Computed values

BaMnS₂ (space group Pnma) | DFT-r2SCAN | Wulff shape elongation: 1.06 | Wulff shape flatness: 1 | dominant facet family's share of the equilibrium crystal shape (ECS) area: 36 % | area-averaged γ of the equilibrium crystal shape (ECS): 0.543 J m⁻² | nanoparticle formation energy (size 5 nm): -1.698 eV atom⁻¹ | sphericity of the equilibrium crystal shape: 0.91
tetragonal BaC2 (space group I4/mmm) | DFT-r2SCAN | Wulff shape elongation: 1.11 | Wulff shape flatness: 1 | dominant facet family's share of the equilibrium crystal shape (ECS) area: 69 % | area-averaged γ of the equilibrium crystal shape (ECS): 0.36 J m⁻² | nanoparticle formation energy (size 5 nm): -0.010 eV atom⁻¹
Cr₄GeS₈ (space group F4̄3m) | DFT-r2SCAN | Wulff shape elongation: 1 | Wulff shape flatness: 1 | dominant facet family's share of the equilibrium crystal shape (ECS) area: 97 % | area-averaged γ of the equilibrium crystal shape (ECS): 0.366 J m⁻² | nanoparticle formation energy (size 5 nm): -0.816 eV atom⁻¹ | sphericity of the equilibrium crystal shape: 0.82
TiB (space group Cmcm) | DFT-r2SCAN | Wulff shape elongation: 1.03 | Wulff shape flatness: 1.3 | dominant facet family's share of the equilibrium crystal shape (ECS) area: 48.8 % | area-averaged γ of the equilibrium crystal shape (ECS): 2.65 J m⁻² | nanoparticle formation energy (size 5 nm): -0.652 eV atom⁻¹ | sphericity of the equilibrium crystal shape: 0.89
Ag₄Bi₂O₅ (space group Pnna) | DFT-r2SCAN | Wulff shape elongation: 1.61 | Wulff shape flatness: 1.26 | dominant facet family's share of the equilibrium crystal shape (ECS) area: 64 % | area-averaged γ of the equilibrium crystal shape (ECS): 0.41 J m⁻² | nanoparticle formation energy (size 5 nm): -0.610 eV atom⁻¹ | sphericity of the equilibrium crystal shape: 0.84
Y₂Cu₃Ga₅ (space group Ibam) | DFT-r2SCAN | Wulff shape elongation: 1.04 | Wulff shape flatness: 1.04 | dominant facet family's share of the equilibrium crystal shape (ECS) area: 24 % | area-averaged γ of the equilibrium crystal shape (ECS): 1.326 J m⁻² | nanoparticle formation energy (size 5 nm): -0.358 eV atom⁻¹ | sphericity of the equilibrium crystal shape: 0.95
IrZn₃ (space group I4/mmm) | DFT-r2SCAN | Wulff shape elongation: 1 | Wulff shape flatness: 1 | area-averaged γ of the equilibrium crystal shape (ECS): 1.36 J m⁻² | nanoparticle formation energy (size 5 nm): -0.114 eV atom⁻¹ | sphericity of the equilibrium crystal shape: 0.93
Ca3UO6 (space group R-3) | DFT-r2SCAN | Wulff shape elongation: 1 | Wulff shape flatness: 1.06 | dominant facet family's share of the equilibrium crystal shape (ECS) area: 41 % | area-averaged γ of the equilibrium crystal shape (ECS): 1.04 J m⁻² | nanoparticle formation energy (size 5 nm): -3.296 eV atom⁻¹ | sphericity of the equilibrium crystal shape: 0.945
LaCuGe₂ (space group Cmcm) | r²SCAN+rVV10 | Wulff shape elongation: 1.16 | Wulff shape flatness: 1.051 | area-averaged γ of the equilibrium crystal shape (ECS): 1.19 J m⁻² | nanoparticle formation energy (size 5 nm): -0.511 eV atom⁻¹ | sphericity of the equilibrium crystal shape: 0.94
Fe₆CoSi (space group P4/mmm) | DFT-r2SCAN | Wulff shape elongation: 1 | Wulff shape flatness: 1.02 | area-averaged γ of the equilibrium crystal shape (ECS): 2.44 J m⁻² | nanoparticle formation energy (size 5 nm): 0.065 eV atom⁻¹ | sphericity of the equilibrium crystal shape: 0.97
La₄IrGa₃ (space group Pmm2) | r²SCAN+rVV10 | Wulff shape elongation: 1.03 | Wulff shape flatness: 1.296 | dominant facet family's share of the equilibrium crystal shape (ECS) area: 42 % | area-averaged γ of the equilibrium crystal shape (ECS): 0.97 J m⁻² | nanoparticle formation energy (size 5 nm): -0.475 eV atom⁻¹ | sphericity of the equilibrium crystal shape: 0.91
Ti₆Ga₂P (space group P6̄2m) | DFT-r2SCAN | Wulff shape elongation: 1 | Wulff shape flatness: 1.06 | dominant facet family's share of the equilibrium crystal shape (ECS) area: 43 % | area-averaged γ of the equilibrium crystal shape (ECS): 2.16 J m⁻² | nanoparticle formation energy (size 5 nm): -0.450 eV atom⁻¹ | sphericity of the equilibrium crystal shape: 0.97
Ta2VC3 (space group C2/m) | DFT-r2SCAN | Wulff shape elongation: 1.03 | Wulff shape flatness: 1 | area-averaged γ of the equilibrium crystal shape (ECS): 1.588 J m⁻² | nanoparticle formation energy (size 5 nm): -0.460 eV atom⁻¹ | sphericity of the equilibrium crystal shape: 0.81
Ti₂TaC₃ (space group Pnma) | DFT-r2SCAN | Wulff shape elongation: 1.01 | Wulff shape flatness: 1 | area-averaged γ of the equilibrium crystal shape (ECS): 1.71 J m⁻² | nanoparticle formation energy (size 5 nm): -0.783 eV atom⁻¹ | sphericity of the equilibrium crystal shape: 0.81
Mn₆Ga₂N (space group P4/mmm) | DFT-r2SCAN | Wulff shape elongation: 1 | Wulff shape flatness: 1.052 | dominant facet family's share of the equilibrium crystal shape (ECS) area: 43 % | area-averaged γ of the equilibrium crystal shape (ECS): 1.34 J m⁻² | nanoparticle formation energy (size 5 nm): -0.140 eV atom⁻¹ | sphericity of the equilibrium crystal shape: 0.92
Hf₅N₂ (space group C2/c) | DFT-r2SCAN | Wulff shape elongation: 1.1 | Wulff shape flatness: 1.02 | dominant facet family's share of the equilibrium crystal shape (ECS) area: 27.2 % | area-averaged γ of the equilibrium crystal shape (ECS): 2.13 J m⁻² | nanoparticle formation energy (size 5 nm): -0.880 eV atom⁻¹ | sphericity of the equilibrium crystal shape: 0.94
BaBi₂O₆ (space group P3̄1m) | r²SCAN+rVV10 | Wulff shape elongation: 1 | Wulff shape flatness: 1.23 | area-averaged γ of the equilibrium crystal shape (ECS): 0.86 J m⁻² | nanoparticle formation energy (size 5 nm): -1.430 eV atom⁻¹ | sphericity of the equilibrium crystal shape: 0.94
Zr₆ON₅ (space group C2/m) | DFT-r2SCAN | Wulff shape elongation: 1 | Wulff shape flatness: 1.01 | area-averaged γ of the equilibrium crystal shape (ECS): 1.571 J m⁻² | nanoparticle formation energy (size 5 nm): -1.888 eV atom⁻¹ | sphericity of the equilibrium crystal shape: 0.84
Sr₂Cu₂ZrS₅ (space group C2/m) | DFT-r2SCAN | Wulff shape elongation: 1.44 | Wulff shape flatness: 1.39 | dominant facet family's share of the equilibrium crystal shape (ECS) area: 45 % | area-averaged γ of the equilibrium crystal shape (ECS): 0.46 J m⁻² | nanoparticle formation energy (size 5 nm): -1.564 eV atom⁻¹ | sphericity of the equilibrium crystal shape: 0.82
pyrochlore Bi₂Ir₂O₇ | DFT-r2SCAN | Wulff shape elongation: 1 | Wulff shape flatness: 1 | area-averaged γ of the equilibrium crystal shape (ECS): 1.186 J m⁻² | nanoparticle formation energy (size 5 nm): -0.994 eV atom⁻¹ | sphericity of the equilibrium crystal shape: 0.96
Mg₂VO₄ (space group I4₁/amd) | DFT-r2SCAN (remark: with most of the surface rearranged) | Wulff shape elongation: 1.05 | Wulff shape flatness: 1 | dominant facet family's share of the equilibrium crystal shape (ECS) area: 68 % | area-averaged γ of the equilibrium crystal shape (ECS): 1.02 J m⁻² | nanoparticle formation energy (size 5 nm): -2.718 eV atom⁻¹ | {001} Wulff area fraction: 32.3 %
Y3SbTe2 (space group Immm) | r²SCAN+rVV10 | Wulff shape elongation: 1 | Wulff shape flatness: 1.02 | area-averaged γ of the equilibrium crystal shape (ECS): 0.635 J m⁻² | nanoparticle formation energy (size 5 nm): -1.369 eV atom⁻¹ | sphericity of the equilibrium crystal shape: 0.82
V₃S₄ (space group P6₃/m) | DFT-r2SCAN | Wulff shape elongation: 1.32 | Wulff shape flatness: 1 | dominant facet family's share of the equilibrium crystal shape (ECS) area: 52 % | area-averaged γ of the equilibrium crystal shape (ECS): 0.71 J m⁻² | nanoparticle formation energy (size 5 nm): -1.152 eV atom⁻¹ | sphericity of the equilibrium crystal shape: 0.94
Re₂C (space group Pbcn) | DFT-r2SCAN (remark: with most of the surface rearranged) | Wulff shape elongation: 1.04 | Wulff shape flatness: 1.09 | dominant facet family's share of the equilibrium crystal shape (ECS) area: 40 % | area-averaged γ of the equilibrium crystal shape (ECS): 2.25 J m⁻² | nanoparticle formation energy (size 5 nm): 0.519 eV atom⁻¹ | sphericity of the equilibrium crystal shape: 0.95